When RhIn3(101) surface in P42/mnm is calculated with RPBE, the surface energy per unit area is 0.7 J m⁻².
When Ti2Zn3Al3 in Pmmm is calculated with DFT (r2SCAN), the elongation of the crystal's equilibrium form is 1, the particle flatness (Wulff model) is 1.06, the weighted surface energy of the Wulff shape is 1.876 J m⁻², the formation energy ΔE_f for a 5 nm crystallite is -0.179 eV atom⁻¹ and the equilibrium crystal shape (ECS) sphericity Ψ is 0.95.